DFT results

Crystal  Space group  System  Method  Result
PdBiS  P2<sub>1</sub>3  S-site Br, 1 in every 8 substituted  PBEsol  electronic density of states near the Fermi level (within about 0.4 eV) 0.359 states/eV per atom
Sr<sub>2</sub>Mg<sub>2</sub>GaSn  P2<sub>1</sub>/m  -  optB86b-vdW  electronic density of states near the Fermi level (within about 0.4 eV) 0.453 states/eV per atom
SrRhGa3  I4mm  (100) surface, 8.7 Å film  PET-MAD-S 1.6 (machine-learned potential)  γ<sub>surf</sub> 0.91 J/m^2
V<sub>2</sub>TiMoS<sub>8</sub>  Pmm2  -  r2SCAN+D3(BJ)  enthalpy of formation -1.14 eV atom⁻¹